r²SCAN + a Boltzmann size-effect model predicts that TiPt₈ in I4/mmm ((100)-oriented single crystal, current direction [001], completely diffuse boundary scattering at the surfaces) (remark: not checked against measurements; its bulk resistivity comes from a calculation that missed its lab check) has a resistivity of a 5 nm wide square wire at 295 K of 26.5 μΩ-cm, a resistivity of a 10 nm wide square wire at 295 K of 19.2 μΩ-cm and a resistivity of a 20 nm wide square wire at 295 K of 15.2 μΩ-cm.
r²SCAN+rVV10//rev-vdW-DF2 gives the reaction TiCl4(g) + 5/2 SiH4(g) → TiSi2(s) + 1/2 SiCl2(g) + 7/2 H2(g) + 3 HCl(g) (remark: this method missed its lab check, putting depositions too far uphill) a reaction energy (electronic) of 3.05 eV, a ΔG_rxn (200 °C, each gas at 1 bar) of 1.00 eV, a ΔG_rxn (300 °C, each gas at 1 bar) of 0.60 eV and a ΔG_rxn (400 °C, each gas at 1 bar) of 0.19 eV.
HSE06 on r²SCAN geometries predicts that an In atom (bonded to 6 O; 3.88 Å from the defect) at an O vacancy (charge +2; the missing O was bonded to 2 Ga and 1 Zn; nearest metals Zn at 1.9 Å, Ga at 2.1 Å, Ga at 2.7 Å, In at 3.6 Å and Ga at 3.8 Å) in amorphous-phase InGaZnO₄ (remark: such values missed their lab check, which had only other elements; a learned potential made the glass; includes a lasting rearrangement of the glass) has a C_Q(¹¹⁵In) of 240 MHz.
DFT (PBEsol) gives the Ti atom at the [11̄00]-axis symmetric tilt grain boundary on the (112̄1) plane of hcp Ru (Γ = 1/0.84 atoms/nm²) (remark: only its sign in r2SCAN was checked against measurements) a solute-induced change in the work of separation per solute atom in the Rice-Wang model, solute staying where cleavage leaves it (negative = embrittling) of -0.18 eV.
DD-RSH-CAM predicts that the point defect N_O in normal spinel magnesium aluminate (remark: a further charge may be stable; this method missed its lab check) has a lowest stable net charge of -1 e.
optB88-vdW//rev-vdW-DF2 gives CH₃O on NiSi(111) with mixed Ni/Si termination (in-plane cell area 1.16 nm²) (remark: not checked against measurements; the surface itself rearranges; may be far too high, as forms that rebuild the surface were set aside) an average formation energy per adsorbate at a coverage of 11.2 nm⁻², relative to gas-phase CH₄, H₂O and H₂ of 0.50 eV.
r2SCAN meta-GGA predicts that P on O's site in MgO in Fm-3m (net spin 1 μB at charge 0 and 0 μB at charge -1) (remark: such energies were too low in their lab check) has a vertical transition energy for radiative electron capture, initial charge state 0 of 2.14 eV, an E_opt (vertical), electron photoionization to the conduction band from charge -1 of 4.22 eV, a vertical emission energy for radiative hole capture at charge state -1 of 1.48 eV and a vertical excitation energy from the VBM to the defect level, initial charge state 0 of 3.55 eV.
r²SCAN on r²SCAN+rVV10 geometries gives a C atom (bonded to 3 H and O) of intact adsorbed MeOH on clean (1̄11) face of HfO₂ in the monoclinic phase (adsorbed at an areal density of 0.76/nm²) an initial-state Bader charge of C (no core hole) of 0.47 e, a Bader charge on C in the core-hole state, including the charge of the hole of -0.60 e and a Bader electron gain ΔN of the adsorbate in response to core ionization (overestimates the transferred charge) of 0.16.
transition-state theory on rev-vdW-DF2 with r²SCAN+rVV10's prefactor predicts that one Ir atom adsorbed on (2×1)-O/Mo(110) with 1/2 ML O at 3-fold hollow sites (remark: the same calculation in r2SCAN+rVV10 missed its lab check on barriers; the adatom is metastable, as it's lower once it enters or rearranges the surface; the prefactor is assumed, and may be tenfold off) has a per-path rate constant for hopping in the direction with the second-lowest barrier at 25 °C of 2.8e-15 s⁻¹, a per-path rate constant for hopping in the direction with the second-lowest barrier at 100 °C of 7e-10 s⁻¹, a per-path rate constant for hopping in the direction with the second-lowest barrier at 250 °C of 0.0010 s⁻¹ and a per-path rate constant for hopping in the direction with the second-lowest barrier at 400 °C of 2.6 s⁻¹.
r²SCAN ΔSCF on r²SCAN+rVV10 geometries predicts that an N atom (in C6H18N3Zr; bonded to 2 C and Zr, and to Al of the surface; one of 2 alike) of reacted ZrCp(NMe2)3 (split into C6H18N3Zr (on Al and O) and C5H5 (on Al)) on clean α-Al₂O₃(0001) surface (adsorbed at an areal density of 0.73/nm²) (remark: its lab check passed, but had no case like this; other products may be lower) has a N 1s binding energy (referenced to the vacuum level of the adsorbate-free surface, calibrated to one measured line) of 403.73 eV.
r2SCAN meta-GGA gives an N vacancy near the interface of Si₃N₄ on polar GaN surfaces (5.1 Å into the amorphous Si3N4 from interface 1, the Ga face, (0001), of GaN against Si3N4, total charge +1, reaction: among the atoms of the N vacancy + H2, a step that breaks Si-N, Si-N and H-H and forms H-Si, N-Si, Si-H, Si-H and Si-N) (remark: one path at one site in one model; a more direct path may be much lower; not checked against measurements) an ETS − EIS of 0.52 eV.
scalar-relativistic LDA gives an isolated pair of neutral Si and Br atoms (lowest electronic state found, relative to the separate atoms) (remark: not checked against measurements) a potential energy of interaction with the atoms 0.5 Å apart of 999.0 eV, a potential energy of interaction with the atoms 0.6 Å apart of 565.7 eV, a potential energy of interaction with the atoms 0.7 Å apart of 330.1 eV, a potential energy of interaction with the atoms 0.8 Å apart of 205.2 eV, a potential energy of interaction with the atoms 0.9 Å apart of 134.0 eV and a potential energy of interaction with the atoms 1 Å apart of 89.76 eV.
RPBE ΔSCF on r²SCAN+rVV10 geometries gives a C atom (bonded to 3 H and C; one of 12 alike) of gaseous tetrakis(tert-butoxo)titanium (Ti(OtBu)4) (isolated molecule) a C 1s XPS binding energy on the vacuum scale with single-line experimental calibration of 290.00 eV and a carbon 1s core-electron binding energy shift (ΔCEBE) from C bonded to 4 H in gaseous CH₄ of -0.84 eV.
harmonic transition-state theory on r²SCAN+rVV10//rev-vdW-DF2 predicts that the reaction HCl* + O* → OH* + Cl* on Al-terminated θ-CuAl2(001) (remark: the same calculation in rev-vdW-DF2 missed its lab check on barriers; a lower minimum than the products' lies just after the saddle; no saddle, as the path falls straight to the products) has a log10(k_rev/s⁻¹) at 300 °C, per site at unit coverages of 5.9.
scalar-relativistic r²SCAN predicts that the Ag–Pb pair (neutral atoms, isolated) (lowest-lying state found, unrestricted orbitals) has a Nα − Nβ at R = 1 Å of 1, a Nα − Nβ at R = 1.1 Å of 1, a Nα − Nβ at R = 1.2 Å of 1, a Nα − Nβ at R = 1.3 Å of 3, a Nα − Nβ at R = 1.4 Å of 3 and a Nα − Nβ at R = 1.5 Å of 3.
r²SCAN+rVV10 gives the band of the O-H stretch of hydrogen-bonded OH bonded to Si (the lower in wavenumber of 2 such; one mode per cell) at the reacting site before the step O-H* + Hf(NEtMe)4 → O-Hf(NEtMe)3* + HNEtMe on a-SiO₂ with 4.1 surface OH sites per nm² (in-plane cell area of 1.5 nm²) (remark: such values missed their lab check in r2SCAN+rVV10; one small patch, and a learned potential made the glass) a harmonic wavenumber of 3443 cm^-1 and a harmonic freq. (deuterated, H → D) of 2510 cm^-1.
rev-vdW-DF2 predicts that As substituting for one Al atom at a depth of 2.2 Å in Al/Rh-terminated RhAl(110) (remark: this method missed its lab check on pure metals) has a reaction energy of As-for-Al substitution by AsH₃ gas, with 3/2 H₂(g) and solid Al as by-products of 1.20 eV and an energy of the impurity at this site relative to the same kind of site 4.3 Å deep (negative means more stable here) of -0.57 eV.
harmonic transition-state theory on optB88-vdW//rev-vdW-DF2 gives the reaction EtCpH* → (EtCp)* + H* on Ru/Si-terminated CsCl-type RuSi(110) (EtCpH: 1-ethylcyclopentadiene) (remark: the same calculation in rev-vdW-DF2 missed its lab check on barriers) a log10 of the forward rate constant in s⁻¹ at 200 °C of 6.0, a log10 of the forward rate constant in s⁻¹ at 300 °C of 7.3, a log10 of the forward rate constant in s⁻¹ at 400 °C of 8.3, a log10(k_rev/s⁻¹) at 300 °C, per site at unit coverages of 7.7 and a log10 of the reaction probability per gas-surface collision at 300 °C of -0.4.
PBEsol ΔSCF on r²SCAN geometries predicts that interstitial B in 4H-SiC in P63mc (4H polytype, charge +3, atom: B with 4 C at 1.74 Å and 6 Si at 2.30 to 2.31 Å, part of the defect) (remark: such values missed their lab check, which had only other elements) has a B 1s XPS chemical shift vs. B on the Si site (q = -1) of 4.53 eV.
LC-ωPBE-D3(BJ)/SMD//B3LYP-D4 with no outer waters predicts that the aqueous conversion of [Pb(C2O4)(H2O)2] (distorted seesaw, singlet, ligand bound by 2 carboxyl O) to [Pb(C2O4)(H2O)] (trigonal pyramidal, singlet, ligand bound by 2 carboxyl O) (balanced by liquid water; ligand, in any protonation state: oxalate) (remark: not checked against measurements) has a standard Gibbs free energy change at 25 °C of -4.8 kJ mol⁻¹.
B2GP-PLYP-D3(BJ)//ωB97X-D3(BJ) gives the GeO + H channel of gas-phase Ge(O)H dissociation (remark: not checked against measurements) a 0 K bond dissociation energy of 0.41 eV.
RPBE//r²SCAN+rVV10 gives the etch step CCl4(g) → CCl (on 4 Ti) + 3 Cl (each on 3 Ti) (CCl4 breaking its C-Cl bond) on bare Ti(0001) surface (surface area of 1.19 nm² per cell) (remark: not checked against measurements; its electronic state is in doubt; r2SCAN+rVV10's magnetism here may be an artefact) a product energy with respect to the separated reactants of -9.58 eV.
ωB97M-V predicts that the gas-phase reaction PH2(CF3) → PH + CHF3 (remark: the program warned about an electronic state) has an imaginary frequency of the transition state (absolute value) of 226 cm^-1, a length of the P-H bond being cleaved at the first-order saddle point of 1.643 Å, a length of the P-C bond being cleaved at the first-order saddle point of 2.488 Å and a d(C-H) of the forming bond in the transition state of 1.209 Å.
rev-vdW-DF2 gives the cross-layer Cl_SeV_Se complex in suspended monolayer 2H-WSe₂ a favored charge state with the Fermi energy at the gap centre of 0.00 e.